DFT results

Formula & Case & Theory & (+/0) CTL above the VBM [eV] & (0/2−) CTL above the VBM [eV] \\
\hline
monoclinic gallium oxide & interstitial oxygen (O(i)) & DFT-r2SCAN & 0.64 & 2.34 \\